zinc-blende GaAs (F-43m), Te on As's site next to a vacancy of Ga, charge -1, spin 1/2, about Cs symmetry, nucleus: As with 3 Ga at 2.45 Å, with the most spin by PBEsol on HSE06 geometries (remark: sensitive to the k-mesh; the isotropic part lacks core polarization; in a test radical the isotropic part was over 25% off the all-electron value) -> Fermi contact hyperfine constant of ⁷⁵As 245 MHz, axial hyperfine interaction parameter b for ⁷⁵As (where A∥ = a + 2b) 98.9 MHz